First-principles data

In₂PbF₄ (space group I4/mmm, no. 139), isolated sheet, 1 layer by LDA => cleavage energy 0.5 J/m^2
Sr₄TiCoO₈ (space group Cmmm, no. 65) by ωB97X => calculated largest eigenvalue gap in the neighborhood of the Fermi level 7.160 eV, calculated energy of the lowest unoccupied state relative to the highest occupied state 7.160 eV, largest on-site spin moment 0.987 Bohr magnetons
Ca₂ScRh₇P₃ (space group I-4m2, no. 119), neutral vacancy on the Ca sublattice, 26-atom cell by r²SCAN => average outward displacement of the defect's nearest neighbors -0.024 Å, largest host-atom relaxation distance 0.059 Å
TaSe₂ (tantalum diselenide), S substituting for Se in a sheet, 1 in 24 by r²SCAN => WF 5.6 eV